At the r²SCAN level, Zr5Pd [Cmmm] shows a reflectance (450 nm) of 54 %, a reflectance (550 nm) of 57 %, a reflectance (633 nm) of 64 % and a reflectance (650 nm) of 65 %.

At the r²SCAN level, Zn2Rh3Ti [Cmmm] shows an interband ε2 (3 eV) of 26 and an interband ε2 (5 eV) of 8.6.

According to r2SCAN+rVV10, K3La2USe6 [C2/m] has an electron density of states mass of 1.5 m_e, an effective density of conduction states at 300 K of 4.5e+19 per cm³, a distance to the next conduction band of its spin of 0.21 eV, a hole mass of 32 m_e, a hole density of states mass of 16 m_e and an effective density of valence states at 300 K of 1.6e+21 per cm³.

According to r2SCAN shifted to the HSE06 gap, AgF [P-6m2] has a refractive index at long wavelengths of 1.94, an electronic permittivity of 3.78, a refractive index at 589 nm of 2.04, a birefringence at long wavelengths of 0.009, a birefringence at 589 nm of 0.017 and an onset of direct absorption at 1 per μm of 2.60 eV. When AgF (Fm-3m) is measured, the refractive index is 1.8 (at 589 nm) and the electronic permittivity is 2.99 (low temperature).

At the r²SCAN level, AuPdTiMg [F-43m] shows a formation energy of -0.55 eV per atom.

According to r2SCAN+rVV10, Nb2TiTe4Se2 [R3m] has a formation energy of -0.74 eV per atom.

According to r²SCAN, Ru2TiHf [P4/mmm] has an interband ε2 (3 eV) of 28 and an interband ε2 (5 eV) of 15.

According to r²SCAN, Au [Im-3m] has a states at Fermi level with spin-orbit coupling of 0.28 per eV per atom.

At the r²SCAN level, Zr2Ir3Al9 [Cmcm] shows a plasma frequency of 1.16 eV, a rms Fermi velocity of 2.74 ×10⁵ m/s, a resistivity times mean free path of 114 ×10⁻¹⁶ Ω m², a lowest plasma frequency of 1.08 eV, a highest plasma frequency of 1.21 eV and a resistivity times mean free path along best axis of 107 ×10⁻¹⁶ Ω m².

According to r2SCAN+U, MoHfGaO6 [P42nm] has a sizes of spin moments (with spin-orbit coupling, Mo) of 0.55 μB.

At the r²SCAN level, Cu3Pd4Ti2 [C2/m] shows an absorption of a small sphere in water (400 to 700 nm) of 10 μm²/μm³ and an absorption of a small sphere in water (700 to 1350 nm) of 3.9 μm²/μm³.

At the r²SCAN level, ReBiO4 [Cmcm] shows a field gradient Vzz (Bi) of -38.1 ×10²¹ V/m², a field gradient's asymmetry (Bi) of 0.16, a quadrupole coupling size (Bi) of 389 MHz, a highest NQR line (Bi) of 64.6 MHz, a field gradient Vzz (Re) of 5.23 ×10²¹ V/m² and a field gradient's asymmetry (Re) of 0.09.